DFT results

Within HSE06, CaMgSb2 (space group I4/mmm) is found to have a computed band gap of 0.00 eV.

Within LDA, spinel CuCr2Te4 (magnetic configuration: parallel) is found to have a computed band gap of 0.00 eV.